{"compound": "cubic perovskite CsCdF3", "space_group": "Pm-3m", "method": "PBEsol", "heat of formation [eV atom⁻¹]": -2.45}